half-Heusler TbPtSb
functional: DFT (r2SCAN)
average phonon frequency of the Tb atoms: 125 cm^-1
average phonon frequency of the Pt atoms: 91 cm^-1
average phonon frequency of the Sb atoms: 132 cm^-1

V₃As₂O₉ (space group P4bm), absolute temperature 600 K
functional: r²SCAN+U+rVV10
third-order force as a percentage of the second-order force for classical thermal displacements: 21
% of heat-carrying phonon scattering from 4ph processes: 12
percent of lattice heat conduction due to interband phonon tunneling: 17

Y₃SbO₃ (space group C2/m), absolute temperature 300 K
functional: DFT (r2SCAN)
frequency at 50% cumulative lattice thermal conductivity: 51 cm^-1
frequency at 90% cumulative lattice thermal conductivity: 198 cm^-1

ScGa7N8 (space group Cm)
functional: DFT (r2SCAN)
remark: signs depend on the cell's orientation
electro-optical coefficient r21: 0.21 pm/V
electro-optical coefficient r11: -0.19 pm/V
electro-optical coefficient r51: 0.04 pm/V
electro-optical coefficient r13: 0.03 pm/V

Sr₃AgSbO₆ (space group R3̄c), electrons in the conduction band
functional: HSE06 with spin–orbit coupling
thermopower at 900 K for a doping level of 1e+18 cm⁻³: -512 μV K⁻¹
thermopower at 900 K for a doping level of 1e+19 cm⁻³: -316 μV K⁻¹
thermopower at 900 K for a doping level of 1e+20 cm⁻³: -139 μV K⁻¹

Ba3CaPdO6 (space group R-3c), at 600 K
functional: DFT (r2SCAN)
third-order force as a percentage of the second-order force for classical thermal displacements: 22
% of heat-carrying phonon scattering from 4ph processes: 7
percent of lattice heat conduction due to interband phonon tunneling: 14

BeSiP2 (space group I-42d)
functional: r²SCAN with spin–orbit coupling
intrinsic Seebeck coefficient along the a axis at 900 K: -56 μV K⁻¹
undoped c-axis Seebeck coefficient at 900 K: -70 μV K⁻¹

Ca₃Rh(CN)₃ (space group P6₃/m)
functional: DFT (r2SCAN)
avg. on-site spring constant k of Ca: 90 N/m
avg. on-site spring constant k of Rh: 387 N/m
avg. on-site spring constant k of C: 545 N/m
avg. on-site spring constant k of N: 442 N/m